First-principles data

We ran PBE0-D3(BJ)//ωB97X-D3(BJ) on the gas-phase dissociative electron attachment e⁻ + ZnEt(NEtMe) → ZnEt + NEtMe⁻ (remark: not checked against measurements) and found that its 0 K thermochemical limit for the reaction is 2.30 eV. When the band of the antisymmetric N-H stretch of hydrogen-bonded NH2 bonded to Si (one mode per cell) at the reacting site after the step N-H* + Hf(NEtMe)4 → N-Hf(NEtMe)3* + HNEtMe on β-Si3N4(0001) with 6.0 NH2 and 6.0 NH per nm² (1.5 nm² cell) is calculated with rev-vdW-DF2 (remark: such values missed their lab check in r2SCAN+rVV10; the product may have lower forms), the harmonic frequency is 3461 cm^-1. When the gas-phase ion-pair formation e⁻ + Os(OH)4 → Os(OH)3⁺ + OH⁻ + e⁻ is calculated with CCSD(T)//ωB97X-D3(BJ) (remark: not checked against measurements; a ground state's spin is unsure), the 0 K thermochemical limit for the reaction is 9.33 eV. When a vacancy of Hf next to a vacancy of O in HfO2 (Pca21) (in its lowest form at each charge) is calculated with r²SCAN (remark: the supercell may bias an open shell's anisotropy; not checked against measurements), the formation energy shift per percent of tensile biaxial (001) strain, q = -3, at EF = EV is -62 meV/% and the strain sensitivity of the charged-state formation energy at the VBM, q = -3, uniaxial tensile stress along [100], signed per unit tensile strain is 33 meV/%. We ran GGA-PBEsol on polar orthorhombic (Pca21) Hf0.5Zr0.5O2 with Sc on 6.25% of the cation sites and compensating vacancies on 1.56% of the O sites ((111) film at 0% biaxial strain, one quasi-random Hf15Zr15Sc2O63 cell, uniform polarization reversal with oxygen crossing the cation planes, through Pbcm) (remark: not checked against measurements) and found that its switching barrier Eb is 152.0 meV per formula unit, its E_reversed − E_initial (dopants fixed in place) is 2.3 meV per formula unit and its c-axis spontaneous polarization, half the polarization change on switching is 66.5 μC/cm². When an O atom (bonded to 2 In and 1 Zn at 1.91 to 2.12 Å) in a-InGaZnO (In:Ga:Zn = 5:1:6) (undefected host, quenched structure no. 1) is calculated with LAK on r2SCAN geometries (remark: such values missed their lab check; a learned potential made the glass), the ¹⁷O QCC (C_Q) is 1.91 MHz. We ran r2SCAN+rVV10 on the reaction CH3Cl(g) → CH3* + Cl* (dissociative adsorption) at two neighbouring top atoms (bare Si and bare Si) on otherwise H-passivated 4H-SiC(0001) (0.98 nm² surface cell) and found that its ΔZPE‡ (transition state minus adsorbed state) is -0.06 eV. When the second transition state in the aqueous cleavage of the Si-O bond of SiH2(OH)-OSiH3 (a cluster model of hydrogen silsesquioxane) by HF with H3O⁺ (3 further explicit waters, etchant at 1 mol/L, its parts already together, associative path; at this point: H transfer) is calculated with ωB97M-V/SMD//B3LYP-D4, the Wiberg bond order (WBO) of the silicon–oxygen bond to the leaving group is 0.49, the IAO-derived charge of the silicon center is 1.41 e and the IAO charge on the leaving O is -0.99 e. When a C atom (in CH3; bonded to 3 H, and to Al of the surface) of reacted SiMe3(OH) (split into C2H7OSi (on Al and O) and CH3 (on Al)) on bare α-Al2O3(0001) (coverage 0.73 per nm²) is calculated with r2SCAN on r2SCAN+rVV10 geometries (remark: other products may be lower), the Q_Bader of C (ground state) is -0.65 e, the QTAIM charge of C in the presence of the core hole, including the hole's charge is -1.34 e and the gain in QTAIM electron population of the adsorbate due to the core hole (exaggerates the charge transfer) is 0.16. When solid Al3(C4H9O)3Cl6 (C4H9O has SMILES CCCC[O-]) (molecular crystal, P-1, Z = 4 (primitive cell), ordered model of the disordered structure) is calculated with rev-vdW-DF2, the average aluminum–chlorine bond length is 2.119 Å, the average aluminum–oxygen bond length is 1.825 Å, the nearest H–H distance between neighbouring molecules is 2.09 Å, the shortest non-bonded Cl...H distance between molecules is 2.74 Å, the shortest non-bonded C...H distance between molecules is 2.77 Å and the shortest non-bonded Cl...Al distance between molecules is 3.99 Å. We ran harmonic transition-state theory on RPBE//rev-vdW-DF2 on the cleavage of surface-bound SiN into nitrogen and silicon adatoms on the Si-terminated (111) face of TiSi2 in the C54 structure (remark: the surface itself rearranges) and found that its base-10 logarithm of the per-site reverse rate constant in s⁻¹ at 300 °C and unit coverages is 7.5. When Si-doped antipolar orthorhombic Pbca HfO2 with 6.25% of the cation sites occupied by Si (epitaxial constraint: polar phase (111), biaxial strain +3%, orientation of lowest energy for this phase, 1 SQS, Hf30Si2O64) is calculated with r2SCAN+rVV10 (remark: not checked against measurements), the energy relative to the monoclinic film is 78.3 meV per formula unit. When the reaction [C2H3O2]* + Mo(NMe2)4 → NMe2* + [C2H3O2]Mo(NMe2)3 (Mo(NMe2)4 = tetrakis(dimethylamido)molybdenum) at a full inhibitor layer of acetic acid (bound by AcOH + OH* → C2H3O2* + H2O; 3.4 per nm²), less one molecule per cell, on a-SiO2 slab with 4.1 surface OH per nm² (1.45 nm² supercell) is calculated with HSE06-D3(BJ)//r2SCAN+rVV10 (remark: not checked against measurements; from a constrained structure, not a true saddle; one patch of a glass that a learned potential made; the slab has a lower form), the ETS − E(separated reactants) is 0.16 eV and the Ea from the adsorbed state is 0.65 eV. We ran DD-PBE0 on HSE06 geometries on a monovacancy paired with Li at an interstitial site (V_{Si}–Li_{i}) in diamond cubic Si (charge +1, spin 1, about Cs symmetry, nucleus: Si with 3 Si at 2.35 to 2.36 Å, 3.97 Å from the atom with the most spin) and found that its atomic spin population (Voronoi partitioning) is -0.069 electrons. When Ni at an interstitial site (Ni_{i}) in monoclinic Ga2O3 is calculated with DD-RSH-CAM, the dNN(Ni–O) at q = +4 is 1.94 Å, the dNN(Ni–O) at q = +3 is 1.83 Å, the dNN(Ni–O) at q = +2 is 1.91 Å and the dNN(Ni–O) at q = +1 is 1.84 Å. When the reaction Ir(CH3C(CH2)CH3)(CO)3* → Ir(CO)3* + CH3C(CH2)CH3* on Al/Ir-terminated IrAl(110) is calculated with r2SCAN+rVV10//rev-vdW-DF2 (remark: this method puts whole depositions too far uphill), the ΔrE for separately adsorbed species is -0.57 eV. We ran RPBE//rev-vdW-DF2 on the reaction Rh(cod)(Cp)* → Rh(Cp)* + cod* on Rh(111) precovered with 3.8 NH per nm² (1.57 nm² cell, cod: 1,5-cyclooctadiene) (remark: DFT didn't follow the whole path; the reactant is unbound in this method, so this means little) and found that its forward activation barrier from the adsorbed reactant is 2.71 eV. We ran ωB97M-V//ωB97X-D3(BJ) on the electron-impact fragmentation of MnO2F gas into the cation MnOF⁺ and the atomic anion O⁻ (remark: not checked against measurements; unsure, as CCSD(T) disagrees; a ground state's spin is unsure; spin-contaminated) and found that its 0 K thermochemical limit for the reaction is 12.10 eV. We ran r2SCAN+rVV10 on Pt on N's site in free-standing monolayer h-BN (remark: such values missed their lab check) and found that its trap level Et − Ev (+1/0) is 1.49 eV, its vacuum-referenced (+1/0) charge transition level is -4.55 eV, its trap level Et − Ev (0/-1) is 4.56 eV and its vacuum-referenced (0/-1) charge transition level is -1.48 eV. We ran r2SCAN+rVV10 on wurtzite Al0.67Sc0.33N with 8.33% B on the cation sublattice ((0001) film, biaxial strain ε = 0%, one quasi-random cation arrangement in an Al28Sc16B4N48 cell) and found that its average Z*_Born(N) for directions perpendicular to c is -2.78 e and its average Born effective charge of N along the c axis is -2.94 e. When the activated complex through which SiH2Cl2 oxidatively adds to Co(CO)2(NO) in the gas phase to yield CoH(SiHCl2)(CO)2(NO) (on the S = 0 spin surface) is calculated with ωB97X-D3(BJ) (remark: spin-contaminated), the magnitude of the imaginary wavenumber is 27 cm^-1, the sum of Hirshfeld atomic charges Σq over the fragment from reactant 1 is 0.00 e and the magnitude of the net spin population on the first reactant's atoms is 0.00. When Te:Hf0.5Zr0.5O2 in the non-polar Pbcn phase, 12.5% Te on cation sites (stress-free, Hf14Zr14Te4O64 SQS supercell, one configuration) is calculated with r2SCAN+rVV10 (remark: not checked against measurements), the short lattice constant of the pseudocubic cell is 5.046 Å, the median of the three pseudocubic lattice parameters is 5.197 Å and the max(apc, bpc, cpc) is 5.582 Å. When the gas-phase dissociative electron attachment e⁻ + Cu(OMe) → Cu + OCH3⁻ is calculated with CCSD(T)//ωB97X-D3(BJ) (remark: not checked against measurements), the 0 K thermochemical limit for the reaction is 1.12 eV. When a-HfO2/a-In3GaZn2O8 interface with a nearby oxygen vacancy (layer: amorphous In3GaZn2O8, distance from interface 2: 2.8 Å, bonded atoms: 3 In + 1 Zn) is calculated with HSE (remark: one site in one model; one charge is only metastable; the glass itself may hold the carrier; a lower structure may be missing; this method missed its lab check), the ε_vert(+2→+1) − E_VBM(a-In3GaZn2O8) is 2.95 eV, the reorganization energy in the final charge state, q = +2 → +1 is 0.65 eV, the ε_vert(+1→+2) − E_VBM(a-In3GaZn2O8) is 1.25 eV, the reorganization energy in the final charge state, q = +1 → +2 is 1.05 eV and the configuration-coordinate difference ΔQ between the +2 and +1 charge states is 5.0 amu^½ Å.